Simulation summary

Within optB88-vdW, Au<sub>2</sub>In (space group P6<sub>3</sub>/mmc) is found to have a V/N of 20 A^3/atom.
Within PBE, B4 MgO (+1.5% shear strain between [11-20] and [1-100]) is found to have a calculated electronic band gap of 3.1 eV. As measured, unstrained MgO (rock-salt, Fm-3m) has a band gap of 7.8 eV (approximate).